DFT results

## Au3TaSSe3 (space group R3m)
DFT (PBEsol) results
C13: 27.25 GPa
C33: 58.65 GPa
C44: 22.73 GPa
VRH Poisson's ratio: 0.283
longitudinal sound speed in the polycrystalline material: 2.757 km/s
polycrystalline shear wave velocity: 1.516 km/s